Calculated properties

| formula | symmetry | system | method | remark | result |
|---|---|---|---|---|---|
| tetragonal HfPd2Cu(110) surface | No. 123 | 7.1 Å slab | DFT-r2SCAN | doubtful | vacuum work function 4.36 eV |
| monoclinic Ca2HfTaN4 | No. 10 | neutral vacant calcium site (site 2 of 2), 32-atom simulation cell | DFT-r2SCAN | - | average DOS within approximately ±0.4 eV of the Fermi level 0.143 states/eV per atom |
| trigonal RbScGeCl6(11-20) surface | No. 149 | 13.3 Å slab | DFT-HSE06 | - | electron affinity χ 2.68 eV |
| tetragonal NiCu(001) surface | No. 141 | 5.2 Å slab | r²SCAN+SOC | - | magnetic moment per atom 0.35 Bohr magnetons per atom |
| TiPdIn | P63/mmc | - | PET-OMAD-S (machine-learned potential) | - | isotropic shear modulus μ (Hill approximation) 43.09 GPa; Hill-averaged Young's modulus 116.9 GPa; elastic constant C11 224.9 GPa; elastic constant C12 132.8 GPa; elastic constant C13 69.87 GPa; elastic constant C33 234.9 GPa |
| FrRuF6 | R-3m | (11-20) surface, 4.1 Å film | r²SCAN+D3(BJ) | - | maximum spin magnetic moment on a single atom 1.835 μ_B |
| orthorhombic Zr6N2O(001) surface | No. 58 | 9.7 Å slab | DFT-r2SCAN | - | γ_surf 2.25 J/m² |
| monoclinic Zn3Mo2O9 | No. 11 | titanium on the molybdenum site (site 2 of 2), 1 of 4 replaced | r²SCAN+rVV10 | - | total spin moment m_s of the cell 2 μ_B; maximum spin magnetic moment on a single atom 0.526 μ_B |